Relaxed structures from a DFT study of Mo on In's site in InAlP2 (P-4m2)

They can include metastable forms and reference structures, such as a clean host or a free molecule. Learned potentials proposed many of the starting structures, and made any amorphous part.

A periodic cell (Al12In11MoP24, charge -2, net moment 1 μB), relaxed in DD-RSH-CAM:
48
Lattice="-4.0164 -8.0328 -5.6938 4.0164 -8.0328 5.6938 -8.0328 4.0164 5.6938" pbc="T T T"
Al -2.046 -10.037 -2.858
Al -5.975 -6.044 -2.872
Al -2.046 -6.029 -2.858
P -1.993 -12.065 -1.578
P -6.027 -4.03 -1.556
P -1.989 -4.011 -1.562
P -6.027 -8.039 -1.545
P -1.999 -8.034 -1.545
In -8.116 -4.013 -0.062
In -0.012 -12.145 0.043
In -4.011 -8.052 0.006
In -0.004 -8.041 0.025
In -4.001 -4.005 -0.013
In -0.003 -3.926 0.05
Mo -0.005 -0.005 0.007
P 0.008 -14.238 1.486
P -8.052 -6.008 1.542
P 0.015 -6.011 1.55
P 0.009 -1.83 1.489
P -4.014 -10.067 1.562
P 0.01 -10.068 1.552
P -4.017 -6.026 1.55
P -8.05 -2.029 1.552
P -4.008 -2.001 1.558
Al -1.994 -10.052 2.847
Al -6.044 -6.037 2.837
Al -1.994 -6.042 2.843
Al -6.033 -2.002 2.833
Al -1.964 -1.995 2.821
Al -6.044 -10.088 2.865
Al 2.023 -6.073 2.87
P -6.05 -8.047 4.125
P -2 -8.044 4.148
P -6.038 -4.021 4.129
P -1.988 -4.022 4.122
P -6.047 0.007 4.126
P -6.201 -12.058 4.192
P 2.176 -8.042 4.199
In -4.033 -8.055 5.681
In 0.088 -8.036 5.652
In -4.009 -4.025 5.674
In 0.029 -4.046 5.688
In -4.035 0.006 5.686
P -4.02 -6.037 7.224
P -4.019 -2.015 7.228
P 0.01 -6.048 7.256
Al -2.018 -5.994 8.545
Al -6.007 -5.995 8.561

A periodic cell (Al12In11MoP24, charge +3), relaxed in DD-RSH-CAM:
48
Lattice="-4.0164 -8.0328 -5.6938 4.0164 -8.0328 5.6938 -8.0328 4.0164 5.6938" pbc="T T T"
Al -6.109 -6.068 -2.832
P -2.032 -12.015 -1.558
P -6.017 -8.049 -1.555
P -2.07 -4.073 -1.581
P -6.065 -4.039 -1.589
P -2.023 -8.051 -1.535
In -4.034 -12.011 0.005
In -4.028 -8.041 0.033
In -4.066 -4.052 0
Mo -0.028 -0.003 0.011
In -8.006 -4.025 0.059
P -0.022 -14.223 1.412
P 0.011 -1.863 1.395
P -8.009 -6.05 1.547
P -8.027 -1.987 1.534
P -4.03 -2.035 1.533
P -4.03 -10.053 1.602
P 0.015 -10.05 1.583
P -4.001 -6.033 1.563
P 0.028 -6.019 1.572
Al -6.045 -9.959 2.844
Al -9.977 -5.991 2.84
Al -5.998 -6.004 2.847
Al -1.99 -6.001 2.838
Al -9.996 -2.07 2.838
Al -6.029 -2.026 2.839
Al -2.06 -1.98 2.833
Al -2.007 -10.043 2.857
P -1.939 -8.018 4.113
P -6.024 -4.011 4.136
P -1.973 -3.985 4.099
P -6.017 -0.02 4.137
P -5.979 -8.004 4.156
P -6.254 -12.038 4.29
P 2.194 -8.039 4.256
In -8.015 -7.975 5.624
In -3.996 -3.996 5.644
In -8.055 -0.067 5.608
In -3.95 -8.017 5.682
In -8.013 -4.02 5.694
In -4.014 -0.009 5.691
In -0.032 -8.023 5.774
P -4.012 -5.994 7.221
P -3.994 -2.022 7.243
P -0.05 -5.975 7.265
Al -5.989 -6.109 8.515
Al -2.064 -6.085 8.537
Al -5.978 -1.933 8.517

A periodic cell (Al12In11MoP24, charge -3), relaxed in DD-RSH-CAM:
48
Lattice="-4.0164 -8.0328 -5.6938 4.0164 -8.0328 5.6938 -8.0328 4.0164 5.6938" pbc="T T T"
Mo -4.02 -8.031 -5.685
Al -5.958 -6.044 -2.869
Al -2.045 -10.024 -2.846
Al -2.041 -6.024 -2.845
P -1.99 -12.07 -1.584
P -6.014 -4.025 -1.552
P -1.977 -3.993 -1.561
P -6.027 -8.03 -1.531
P -2 -8.025 -1.527
In -8.131 -4.001 -0.085
In -4.013 -8.052 0.021
In 0.001 -8.035 0.033
In -3.989 -3.989 -0.011
In -0.021 -12.152 0.055
In -0.002 -3.903 0.065
P 0.024 -14.248 1.5
P -8.063 -5.989 1.539
P -8.058 -2.027 1.548
P 0.019 -1.803 1.506
P -4.009 -10.075 1.568
P 0.009 -10.061 1.554
P -4.019 -6.015 1.553
P 0.011 -6.006 1.552
P -4.001 -1.985 1.565
Al -6.056 -6.032 2.83
Al -1.998 -6.042 2.845
Al -6.04 -1.991 2.822
Al -1.953 -1.978 2.825
Al -6.057 -10.092 2.855
Al -1.991 -10.048 2.852
P -6.071 -8.047 4.116
P -6.046 -4.013 4.119
P -1.983 -4.019 4.117
P -6.058 0.019 4.119
P -6.224 -12.054 4.176
P -2.008 -8.041 4.155
P 2.194 -8.037 4.197
In 0.096 -8.028 5.642
In -4.051 -8.055 5.671
In 0.036 -4.05 5.686
In -4.013 -4.023 5.659
In -4.048 0.022 5.684
P -4.024 -6.033 7.21
P -4.027 -2.011 7.211
P 0.024 -6.047 7.263
Al -2.022 -5.983 8.532
Al -5.998 -5.978 8.559
Al -6.006 -2.066 8.56

A periodic cell (Al12In11MoP24, charge -1, net moment 2 μB), relaxed in DD-RSH-CAM:
48
Lattice="-4.0164 -8.0328 -5.6938 4.0164 -8.0328 5.6938 -8.0328 4.0164 5.6938" pbc="T T T"
Al -6 -6.04 -2.856
Al -2.023 -10.027 -2.843
Al -2.025 -6.029 -2.84
P -1.993 -12.055 -1.564
P -6.038 -4.024 -1.556
P -1.988 -4.007 -1.553
P -6.025 -8.03 -1.54
P -2.002 -8.03 -1.537
In -8.118 -4.013 -0.057
In -0.004 -12.141 0.044
In -4.013 -8.042 0.013
In 0.003 -8.034 0.022
In -4.01 -4.004 -0.013
In 0.002 -3.916 0.051
P 0.009 -14.221 1.527
P 0.009 -10.066 1.547
P -8.046 -6.005 1.541
P 0.014 -6 1.546
P -8.046 -2.022 1.545
P 0.01 -1.833 1.531
P -4.014 -10.058 1.565
P -4.015 -6.017 1.552
P -4.01 -1.997 1.552
Al -6.048 -10.065 2.849
Al -1.994 -10.047 2.847
Al -6.037 -6.03 2.839
Al -1.994 -6.035 2.842
Al -6.032 -1.998 2.833
Al -1.983 -1.988 2.838
P -6.045 -8.041 4.129
P -1.992 -8.038 4.145
P -6.036 -4.014 4.127
P -1.991 -4.017 4.121
P -6.048 0.01 4.13
P -6.188 -12.056 4.158
P 2.151 -8.033 4.152
In -4.024 -8.048 5.677
In 0.083 -8.034 5.652
Mo 3.999 -8.028 5.693
In -4.011 -4.018 5.668
In 0.019 -4.031 5.69
In -4.035 0.014 5.684
P -4.02 -6.03 7.218
P 0.006 -6.039 7.248
P -4.021 -2.008 7.22
Al -6.007 -6.012 8.543
Al -2.024 -6.01 8.532
Al -6.008 -2.024 8.545

A periodic cell (Al12In11MoP24, charge -1, net moment 4 μB), relaxed in DD-RSH-CAM:
48
Lattice="-4.0164 -8.0328 -5.6938 4.0164 -8.0328 5.6938 -8.0328 4.0164 5.6938" pbc="T T T"
Al -6 -6.034 -2.855
Al -2.023 -10.033 -2.84
Al -2.003 -6.018 -2.84
P -1.991 -12.067 -1.566
P -6.037 -4.022 -1.551
P -6.034 -8.029 -1.537
P -1.988 -8.025 -1.546
P -1.996 -4.003 -1.548
In 0.003 -12.154 0.021
In -4.004 -8.03 -0.004
In 0.001 -8.033 0.023
In -8.107 -4.007 -0.039
In -4.017 -4.005 -0.006
In -0.007 -3.907 0.032
Mo -0.01 -0.003 0.006
P -0.002 -10.087 1.526
P -4.002 -10.043 1.538
P -8.05 -6.005 1.546
P 0.004 -5.984 1.536
P -8.035 -2.01 1.545
P 0.028 -14.186 1.573
P -4.021 -6.019 1.554
P -4.017 -1.998 1.559
P -0.015 -1.875 1.585
Al -6.02 -10.059 2.828
Al -1.998 -10.053 2.842
Al 2.001 -10.039 2.838
Al -6.041 -6.028 2.842
Al -2.001 -6.034 2.843
Al -6.032 -1.993 2.843
Al -2.004 -2.002 2.858
P -6.094 -12.032 4.113
P 2.068 -8.056 4.112
P -6.036 -8.045 4.126
P -1.992 -8.042 4.137
P -6.037 -4.013 4.131
P -2.004 -4.03 4.139
P -6.044 0.024 4.135
In -4.016 -8.037 5.676
In 0.076 -8.043 5.66
In -4.018 -4.022 5.683
In 0.021 -4.032 5.688
In -4.034 0.009 5.696
P -4.022 -6.028 7.233
P 0.015 -6.045 7.236
P -4.021 -2.013 7.232
Al -2.004 -5.994 8.526
Al -6.023 -2.037 8.54

A periodic cell (Al12In11MoP24, charge -2, net moment 3 μB), relaxed in DD-RSH-CAM with forces of up to 0.11 eV/Å left:
48
Lattice="-4.0164 -8.0328 -5.6938 4.0164 -8.0328 5.6938 -8.0328 4.0164 5.6938" pbc="T T T"
P -3.99 -6.252 -4.151
Al -5.97 -6.04 -2.863
Al -2.045 -10.034 -2.838
Al -2.033 -6.018 -2.84
P -1.981 -12.071 -1.567
P -6.027 -4.016 -1.56
P -1.976 -3.993 -1.552
P -6.029 -8.031 -1.538
P -1.992 -8.027 -1.545
In -3.987 -12.066 -0.013
In -4.003 -8.036 -0.007
In -0.004 -8.034 0.026
In -8.103 -4.007 -0.045
In -3.999 -4.007 -0.018
In -0.009 -12.191 0.078
In -0.012 -3.871 0.092
P 0.003 -10.073 1.528
P -4.008 -10.047 1.543
P -8.057 -6.008 1.546
P 0.003 -5.998 1.534
P -8.047 -2.01 1.547
P -4.022 -6.022 1.551
P -4.011 -2.005 1.56
P 0 -1.776 1.555
Al -6.034 -10.058 2.841
Al -1.993 -10.041 2.84
Al -6.047 -6.032 2.843
Al -1.997 -6.048 2.842
Al -6.037 -1.988 2.842
Al -1.971 -1.993 2.838
Al 2.008 -10.023 2.853
Al 2.008 -6.053 2.856
P -6.097 -12.042 4.114
P -6.063 -8.041 4.131
P 2.079 -8.04 4.128
P -6.039 -4.011 4.13
P -1.994 -4.032 4.124
P -6.064 0.017 4.144
P -1.999 -8.043 4.153
In -4.037 -8.036 5.677
In 0.083 -8.037 5.668
In -4.01 -4.024 5.673
In -4.038 0.009 5.688
P -4.022 -6.027 7.23
P 0.022 -6.037 7.247
P -4.026 -2.014 7.224
Al -2.008 -6.005 8.535
Mo -4.023 -4.019 11.337

A periodic cell (Al12In11MoP24, charge -2, net moment 5 μB), relaxed in DD-RSH-CAM:
48
Lattice="-4.0164 -8.0328 -5.6938 4.0164 -8.0328 5.6938 -8.0328 4.0164 5.6938" pbc="T T T"
Al -5.987 -6.008 -2.862
Al -2.038 -6.003 -2.85
Al -2.039 -10.054 -2.847
P -1.979 -12.073 -1.557
P -6.014 -8.025 -1.553
P -2.001 -8.027 -1.565
P -6.056 -4.001 -1.542
P -1.986 -3.991 -1.549
In -0.002 -12.157 0.035
In -4 -8.033 -0.007
In -0.017 -8.029 0.019
In -8.13 -4.005 -0.036
In -4.015 -4.004 -0.019
In -0.008 -3.905 0.039
P 0.003 -10.067 1.522
P -4.011 -10.046 1.541
P -8.051 -6.014 1.549
P -0.006 -5.994 1.53
P 0.008 -14.13 1.575
P -4.023 -6.015 1.551
P -8.046 -2.005 1.555
P -4.008 -2.004 1.551
P 0.002 -1.938 1.587
Al -6.029 -10.08 2.849
Al -1.994 -10.043 2.834
Al -6.041 -6.031 2.842
Al -2 -6.037 2.84
Al -6.027 -1.996 2.837
Al -1.977 -2.011 2.84
Al 1.997 -10.01 2.857
Al 1.992 -6.061 2.859
P -6.093 -12.06 4.101
P -6.043 -8.046 4.129
P -1.989 -8.04 4.143
P 2.088 -8.037 4.111
P -6.036 -4.014 4.138
P -2.014 -4.032 4.144
P -6.043 0.009 4.14
In -4.018 -8.035 5.678
In 0.104 -8.035 5.65
In -4.017 -4.026 5.701
In 0.023 -4.033 5.685
In -4.018 0.004 5.687
Mo -8.022 4.007 5.684
P -4.021 -6.037 7.243
P 0.021 -6.04 7.236
P -4.03 -2.005 7.237
Al -1.995 -6.002 8.537

A periodic cell (Al12In11MoP24, net moment 1 μB), relaxed in DD-RSH-CAM:
48
Lattice="-4.0164 -8.0328 -5.6938 4.0164 -8.0328 5.6938 -8.0328 4.0164 5.6938" pbc="T T T"
Al -6.022 -6.049 -2.886
P -2.012 -12.023 -1.581
P -6.017 -8.038 -1.572
P -2.002 -8.038 -1.568
P -6.023 -4.039 -1.585
P -2.003 -4.035 -1.579
In -4.009 -12.044 -0.009
In -4.011 -8.041 -0.006
In -8.05 -4.021 -0.03
In -4.009 -4.019 -0.022
P -0.001 -14.188 1.443
P 0 -1.878 1.447
P -8.017 -6.022 1.534
P -4.003 -6.024 1.539
P -8.027 -2.017 1.539
P -4.015 -2.012 1.537
P 0.017 -10.058 1.553
P -4.022 -10.047 1.562
P 0.032 -6.015 1.551
Al -1.998 -10.047 2.839
Al -10.039 -6.003 2.804
Al -6.012 -6.026 2.838
Al -1.988 -6.024 2.833
Al -10.05 -2.027 2.813
Al -6.02 -2.012 2.832
Al -1.995 -1.996 2.81
Al -6.035 -10.047 2.866
P -6.016 -8.027 4.135
P -1.979 -8.033 4.127
P -6.021 -4.017 4.129
P -1.991 -4.005 4.111
P -6.021 -0.006 4.127
P -6.152 -12.047 4.222
P 2.134 -8.029 4.206
In -8.035 -8.062 5.682
In -3.998 -8.037 5.685
In 0.039 -8.025 5.688
In -8.026 -4.022 5.691
In -4.001 -4.015 5.675
In -8.027 0.032 5.685
In -4.01 0 5.68
P -4.01 -6.025 7.235
P -0.023 -6.014 7.25
P -4.004 -2.008 7.235
Al -6.001 -6.023 8.548
Al -2.029 -6.017 8.56
Al -5.992 -2.002 8.552
Mo -4.025 -4.018 11.373

A periodic cell (Al12In11MoP24, net moment 3 μB), relaxed in DD-RSH-CAM:
48
Lattice="-4.0164 -8.0328 -5.6938 4.0164 -8.0328 5.6938 -8.0328 4.0164 5.6938" pbc="T T T"
Al -1.997 -10.028 -2.83
Al -6.02 -6.038 -2.843
Al -1.997 -6.037 -2.827
P -1.991 -12.06 -1.567
P -6.061 -4.025 -1.556
P -2.016 -4.009 -1.562
P -6.028 -8.031 -1.542
P -1.988 -8.035 -1.531
In -3.995 -12.055 -0.007
In -4.01 -8.038 0.007
In -8.115 -4.013 -0.023
In -4.032 -4.014 -0.008
In -0.002 -3.935 -0.004
P 0.012 -10.079 1.539
P -8.041 -6.013 1.546
P 0.022 -5.987 1.532
P -8.042 -2.008 1.542
P -3.997 -1.999 1.543
P 0.02 -1.878 1.546
P 0.017 -14.18 1.556
P -4.015 -10.054 1.558
P -4.01 -6.022 1.553
Al -6.045 -10.05 2.823
Al -1.996 -10.056 2.835
Al -6.026 -6.025 2.837
Al -1.985 -6.019 2.829
Al -6.022 -2.005 2.822
Al -1.994 -1.99 2.848
P -6.167 -12.058 4.128
P -6.018 -8.046 4.118
P -1.951 -8.036 4.111
P 2.142 -8.041 4.102
P -6.023 -4.011 4.121
P -1.982 -4.011 4.12
P -6.042 0.01 4.111
In -8.018 -8.111 5.693
In -3.983 -8.054 5.653
In 0.088 -8.034 5.662
Mo 4 -8.027 5.692
In -8.011 -4.018 5.707
In -4.003 -4.016 5.664
In -4.036 0.021 5.675
P -4.011 -6.045 7.192
P 0.014 -6.033 7.238
P -4.014 -1.996 7.201
Al -5.997 -6.039 8.507
Al -2.023 -6.024 8.502
Al -5.998 -2.004 8.512

A periodic cell (Al12In11MoP24, charge -1, net moment 4 μB), relaxed in HSE06:
48
Lattice="-4.0164 -8.0328 -5.6938 4.0164 -8.0328 5.6938 -8.0328 4.0164 5.6938" pbc="T T T"
Al -5.991 -6.044 -2.857
Al -2.03 -10.033 -2.84
Al -2 -6.018 -2.832
P -1.999 -12.074 -1.564
P -6.034 -4.028 -1.553
P -6.034 -8.037 -1.533
P -1.993 -8.028 -1.532
P -2.01 -3.994 -1.542
In 0.006 -12.146 0.012
In -4.013 -8.029 -0.002
In 0.01 -8.032 0.02
In -8.096 -4.006 -0.033
In -4.027 -4.011 0
In -0.01 -3.921 0.029
Mo -0.008 -0.003 0.011
P -0.004 -10.082 1.523
P -4.005 -10.043 1.531
P -8.055 -6.008 1.544
P 0.004 -5.993 1.541
P -8.04 -2.004 1.536
P 0.04 -14.177 1.561
P -4.021 -6.023 1.554
P -4.021 -2.003 1.552
P -0.022 -1.884 1.57
Al -6.021 -10.061 2.826
Al -2.003 -10.056 2.841
Al -6.043 -6.022 2.841
Al -2.003 -6.027 2.849
Al -6.037 -1.991 2.841
Al -2.008 -2.005 2.852
P -6.092 -12.027 4.131
P 2.068 -8.062 4.131
P -6.031 -8.045 4.123
P -1.986 -8.043 4.135
P -6.025 -4.008 4.138
P -2.008 -4.022 4.149
P -6.043 0.028 4.136
In -4.01 -8.039 5.667
In 0.069 -8.04 5.671
In -4.016 -4.022 5.692
In 0.015 -4.03 5.688
In -4.034 0.017 5.691
P -4.017 -6.039 7.22
P 0.02 -6.035 7.237
P -4.017 -2 7.218
Al -6.028 -6.018 8.525
Al -2.005 -5.987 8.527
Al -6.014 -2.047 8.538

A periodic cell (Al12In11MoP24, charge -2, net moment 5 μB), relaxed in HSE06:
48
Lattice="-4.0164 -8.0328 -5.6938 4.0164 -8.0328 5.6938 -8.0328 4.0164 5.6938" pbc="T T T"
Al -5.988 -6.013 -2.864
Al -2.039 -6.008 -2.85
Al -2.037 -10.052 -2.844
P -1.996 -12.078 -1.552
P -6.041 -8.027 -1.55
P -1.99 -8.027 -1.548
P -6.037 -4.012 -1.529
P -2.002 -3.992 -1.545
In 0.001 -12.144 0.025
In -4.014 -8.032 -0.022
In 0.002 -8.034 0.019
Mo -12.039 -4.021 0.004
In -8.122 -4.006 -0.039
In -4.016 -3.998 -0.003
In -0.002 -3.915 0.024
P -0.004 -10.067 1.53
P -4.008 -10.032 1.529
P -8.053 -6.007 1.542
P -4.022 -6.026 1.545
P -0.013 -5.997 1.526
P -8.051 -2.011 1.543
P 0.008 -14.12 1.566
P -4.007 -1.989 1.557
P 0.01 -1.943 1.574
Al -6.024 -10.085 2.847
Al -2.002 -10.051 2.844
Al -6.043 -6.033 2.839
Al -2.004 -6.028 2.848
Al -6.034 -1.997 2.834
Al -1.969 -2.008 2.835
Al 1.999 -10.006 2.858
Al 1.994 -6.064 2.851
P -6.096 -12.057 4.118
P -6.03 -8.051 4.129
P -1.996 -8.039 4.142
P 2.089 -8.033 4.124
P -6.027 -4.016 4.134
P -6.029 0.013 4.133
P -2.012 -4.021 4.155
In 0.097 -8.038 5.646
In -4.015 -8.037 5.679
In -4.018 -4.028 5.701
In 0.016 -4.036 5.695
In -4.025 0.007 5.693
P 0.022 -6.056 7.229
P -4.02 -6.038 7.237
P -4.022 -2.008 7.23
Al -1.994 -5.994 8.536
